With optB88-vdW on rev-vdW-DF2 geometries, we obtain for an ordered monolayer of the carboxylic acid C12H24O3 (R-COOH → RCOO* + ½ H2, R = 11-hydroxyundecyl) on clean tungsten (110) surface (3.54 molecules per square nanometre, with 1 in the computational cell) (remark: this kind of calculation missed its lab check; such changes were mostly too negative; noisy by about 0.05 eV; a carboxylate has bent over, and binds through its carbon too) a change in work function on coating of -1.66 eV.
With BEEF-vdW on rev-vdW-DF2 geometries, we obtain for an ordered monolayer of the alkyne C8H6 (R-C≡CH → RCC* + ½ H2, R = phenyl) on clean molybdenum (110) surface (3.58 molecules per square nanometre, with 1 in the computational cell) (remark: this kind of calculation missed its lab check; such changes were mostly too negative) a change in work function on coating of -0.58 eV.